Computed values

hexagonal MoSi<sub>2</sub>(10-11) surface (Si-terminated) containing one As-on-Mo point defect at a depth of 1.2 Å, structural relaxation displaces arsenic from the site
functional: RPBE on rescaled rev-vdW-DF2 geometries
remark: the same calculation in rev-vdW-DF2 missed its lab check on pure metals; a host atom moved far off its site; metastable, as the impurity lies lower away from the site
substitution energy (As taken from gaseous AsH3 minus 3/2 H2, Mo returned to solid Mo): 1.23 eV
segregation energy (from the like site 4.6 Å deep, negative if this site is favored): -3.14 eV

pristine MgO (100) facet, surface O atom (bonded to 4 Mg, and to Mo of the adsorbate; 0.5 Å above the adsorbate-free surface's top heavy atom) beside intact adsorbed MoO2Cl2, at a coverage of 0.71/nm²
functional: HSE06 ΔSCF on r2SCAN+rVV10 geometries
remark: its lab check passed, but had no case like this; a bond of the surface opens
core-level O 1s binding energy (from the vacuum level of the adsorbate-free surface, calibrated to one measured line): 535.11 eV
core-level O 1s binding-energy shift (relative to the substrate's own line): 1.41 eV

3C-silicon carbide (space group F-43m), Si vacancy (V<sub>Si</sub>), total magnetization (μB): 1 for q = +1, 0 for q = 0
functional: DD-r2SCAN
remark: the same atoms are lower as another defect; may be a broken-symmetry spin state; the spin is unsure
transition level above valence band (+1/0): 0.08 eV
transition level below conduction band (+1/0): 2.53 eV

amorphous MoO3 with 4.1 OH per nm² (a model of molybdenum's native oxide), MoCl5 adsorbed on a full inhibitor layer of ethanol (bound by EtOH + OH* → C2H5O* + H2O; 3.4 per nm²), less one molecule per cell,, 1.46 nm² cell
functional: HSE06-D3(BJ)//r2SCAN+rVV10
remark: not checked against measurements; one patch of a glass that a learned potential made
molecular adsorption energy (negative if bound): -1.33 eV

amorphous In<sub>2</sub>O<sub>3</sub> network, reaction In-O + H2O → In-OH + H-O of one molecule with one In-O bond, one typical reaction site, bond length 2.23 Å, first shell of the attacked In: 6 O, of the leaving O: 4 In at 101°, 103° and 114° to the bond
functional: PBE0-D3(BJ) on r2SCAN+rVV10 geometries
remark: the same calculation in r2SCAN+rVV10 missed its lab check on reaction energies; a learned potential made the glass; other bonds change too; the search is unsure in glasses with a metal; includes a lasting rearrangement of the glass
reaction energy (from the free gas and the empty glass, negative if favourable): 0.54 eV

amorphous In-Ga-Zn oxide (In:Ga:Zn = 2:2:1), Ga atom (bonded to 4 O at 1.80 to 1.89 Å) (the lower in coupling of 2 such), defect-free, quenched sample 2
functional: HSE06 on r2SCAN geometries
remark: such values missed their lab check; a learned potential made the glass
quadrupole coupling C_Q of ⁷¹Ga: -25.6 MHz

formation of RhH(OH)Cl(CO)<sub>2</sub> from RhCl(CO)<sub>2</sub> and H<sub>2</sub>O by gas-phase oxidative addition
functional: transition-state theory with Eckart tunneling on ωB97M-V//ωB97X-D3(BJ)
remark: this method missed its lab check on rates; may be far slower at low pressure
log10 of the rate constant in cm³ molecule⁻¹ s⁻¹ (100 °C, high-pressure limit): -24.2
log10 of the rate constant in cm³ molecule⁻¹ s⁻¹ (200 °C, high-pressure limit): -22.0
log10 of the rate constant in cm³ molecule⁻¹ s⁻¹ (300 °C, high-pressure limit): -20.5
log10 of the rate constant in cm³ molecule⁻¹ s⁻¹ (400 °C, high-pressure limit): -19.4

bare a-InGaZnO<sub>4</sub>, C atom (in C6H15InN; bonded to 2 H and 2 C) of reacted (3-dimethylaminopropyl)dimethylindium (split into C6H15InN (on O) and CH3 (on In)), at a coverage of 0.86/nm²
functional: r2SCAN on r2SCAN+rVV10 geometries
remark: one small patch, and a learned potential made the glass; other products may be lower
Bader charge of C (ground state): 0.09 e
Bader charge of C (with the core hole, counting its charge): -1.05 e
adsorbate's gain of Bader electrons with the core hole (which overstates the charge transfer): 0.11

acetic acid adsorbed on Si(100)-(2×1), with one Cl on each dimer atom, adsorbed without dissociation, 0.85/nm²
functional: r2SCAN+rVV10
shortest nonbonded distance from adsorbate O to surface Si: 3.04 Å
largest change in C-O bond length on adsorption: -0.019 Å
largest change in O-H bond length on adsorption: 0.003 Å
largest change in C-C bond length on adsorption: -0.003 Å

hydroxylated α-Al<sub>2</sub>O<sub>3</sub>(0001) surface with 15.3 bridging OH groups per nm², Zn atom (bonded to 2 C, and to O of the surface) of intact adsorbed ZnEt2, at a coverage of 0.73/nm²
functional: r2SCAN ΔSCF on r2SCAN+rVV10 geometries
remark: not checked against measurements
core-level Zn 2p3/2 binding-energy shift (relative to Zn bonded to 2 C in gaseous ZnEt2): -2.41 eV
initial-state part of the Zn 2p3/2 shift (relative to Zn bonded to 2 C in gaseous ZnEt2): -1.51 eV
final-state (screening) part of the Zn 2p3/2 shift (relative to Zn bonded to 2 C in gaseous ZnEt2): -0.90 eV

reaction in which water breaks the Si-H bond of aqueous SiH<sub>3</sub>-H, 3 additional explicit water molecules, pure water, direct pathway without an adduct
functional: PBE0-D3(BJ)/SMD//B3LYP-D4
remark: this method missed its lab check
Gibbs energy barrier at 25 °C (largest rise from the reactants or any minimum reached first): 117.8 kJ/mol
log10 of the Eyring rate per bond in s⁻¹ (25 °C, in pure water): -7.8

bare W(110), reaction HfCp(NMe2)3 → Hf(C5H5)(NMe2)2* + NMe2* (HfCp(NMe2)3 = (cyclopentadienyl)tris(dimethylamido)hafnium) at a full inhibitor layer of butylphosphonic acid (bound by BuPO3H2 → PC4H10O3* + ½ H2; 5.4 per nm²), 1.48 nm² cell
functional: rev-vdW-DF2//r2SCAN+rVV10
remark: not checked against measurements; a surface atom is drawn up, over an unknown barrier; from a constrained structure, not a true saddle
transition-state energy (relative to the separated reactants): 9.33 eV
activation barrier (from the adsorbed state): 9.93 eV
shift of the transition-state energy by the inhibitor (inhibited less uninhibited surface, each at its best site): 11.71 eV

pair of neutral Ba and Pb atoms in vacuum, lowest potential curve found, separated-atom asymptote set to zero
functional: scalar-relativistic CCSD(T)
remark: not checked against measurements
interaction energy (0.45 Å apart): 6720.1 eV
interaction energy (0.5 Å apart): 4895.1 eV
interaction energy (0.6 Å apart): 2725.7 eV
interaction energy (0.8 Å apart): 981.1 eV
interaction energy (0.9 Å apart): 619.3 eV
interaction energy (1 Å apart): 395.8 eV

electron-impact ion-pair formation from gas-phase MoClBr<sub>4</sub> giving MoClBr<sub>3</sub>⁺ and Br⁻
functional: PBE0-D3(BJ)//ωB97X-D3(BJ)
remark: not checked against measurements
thermochemical threshold energy at 0 K: 6.49 eV

non-crystalline Ta<sub>2</sub>O<sub>5</sub> with 4.7 OH nm⁻², on which O-H* + MoO<sub>2</sub>Cl<sub>2</sub> → O-MoO<sub>2</sub>Cl* + HCl has taken place, reaction MoO2Cl* + H2 → MoHOCl(OH)*, in-plane cell area 1.27 nm²
functional: ωB97M-V//r2SCAN+rVV10
remark: not checked against measurements; one patch of a glass that a learned potential made; the precursor's own reaction is doubtful; the reference surface relaxed to a lower form; the slab has a lower form
transition-state energy (relative to the separated reactants): 1.60 eV
reaction energy (from the separated reactants to the adsorbed products): 0.14 eV

gas-phase dissociative electron attachment e⁻ + SeH(OiPr) → Se(OiPr) + H⁻
functional: B2GP-PLYP-D3(BJ)//ωB97X-D3(BJ)
remark: not checked against measurements
thermochemical threshold energy at 0 K: 2.31 eV

surface-bound CH<sub>3</sub>CHCH<sub>2</sub>N(CH<sub>3</sub>)CH<sub>3</sub> on aluminum-terminated θ-CuAl<sub>2</sub>(001)
functional: optB88-vdW//rev-vdW-DF2
remark: the same calculation in rev-vdW-DF2 missed its lab check
formation energy (against CH4(g), NH3(g) and H2(g)): 2.76 eV

cubic Al<sub>2</sub>Y (space group Fd-3m), Al_Y–V_Y defect complex
functional: r²SCAN
remark: not checked against measurements
migration volume: 2.8 Å³
Vineyard attempt frequency: 20 THz
magnitude of the saddle's imaginary frequency: 2.9 THz

short-circuited VN(110)/wurtzite AlN(0001)/VN(110) capacitor, 8-cation-layer monodomain film, abrupt interfaces, NaCl-type VN strained to match
functional: PBEsol with a finer k-mesh on r2SCAN+rVV10 geometries
remark: the same calculation in HSE06 missed its lab check; the electrode is strained by up to 7.3%; an electrode reconstructed
electron barrier (interface that the polarization points away from): 2.54 eV
electron barrier (interface that the polarization points toward): 2.08 eV
hole barrier (interface that the polarization points away from): 1.67 eV
hole barrier (interface that the polarization points toward): 2.13 eV

gaseous CoI(CO)2⁺, quartet, cation of: dicarbonyliodocobalt
functional: r2SCAN-D4//ωB97X-D3(BJ)
remark: the doublet is spin-contaminated, so the true gap may differ much; a ground state's spin is unsure
electronic energy of the doublet relative to the quartet: 0.00 eV

a-SiO<sub>2</sub> (4.1 OH/nm²), reaction [C2H2N3]* + Hf(NMe2)4 → NMe2* + [C2H2N3]Hf(NMe2)3 (Hf(NMe2)4 = tetrakis(dimethylamido)hafnium) at a full inhibitor layer of 1,2,4-triazole (bound by triazole + OH* → C2H2N3* + H2O; 3.4 per nm²), in-plane cell area 1.45 nm²
functional: HSE06-D3(BJ)//r2SCAN+rVV10
remark: not checked against measurements; from a constrained structure, not a true saddle; one patch of a glass that a learned potential made; the slab has a lower form
transition-state energy (relative to the separated reactants): -0.09 eV
activation barrier (from the adsorbed state): 0.89 eV

polar Pca2₁ HfO<sub>2</sub> containing Ca on 3.12% of cation sites together with compensating O-site vacancies on 1.56% of O sites, film orientation (111), biaxial strain -3%, one Hf<sub>31</sub>CaO<sub>63</sub> SQS, switching path: uniform, via Pbcm, oxygen through the cation planes
functional: HSE06 on r2SCAN+rVV10 geometries
theoretical band gap (at the transition state): 4.90 eV

RuAl grain boundary (CsCl prototype, asymmetric tilt, rotation axis [110], rotation angle 24.7°, GB planes (-6 6 5)/(-7 7 1))
functional: GGA-PBEsol
remark: not checked against measurements
grain boundary energy: 1.69 J/m²

pristine Cu(111), C atom (bonded to 3 H and Al; one of 2 alike) of intact adsorbed AlHMe2, at a coverage of 1.14/nm²
functional: r2SCAN ΔSCF on r2SCAN+rVV10 geometries
remark: its lab check passed, but had no case like this
core-level C 1s binding energy (from the Fermi level, calibrated to one measured line): 282.86 eV